Simulation summary

stack of monoclinic HfO2(010) between W(110) electrodes, interface number 1 by r2SCAN meta-GGA (remark: one small model of the interface) => areal number density of W-Hf interface bonds (electrode to oxide) 6.6 per nm², average W-Hf bond length at the electrode/oxide interface, from electrode to oxide 3.27 Å, areal number density of W-O interface bonds (electrode to oxide) 12.2 per nm², average W-O bond length at the electrode/oxide interface, from electrode to oxide 2.13 Å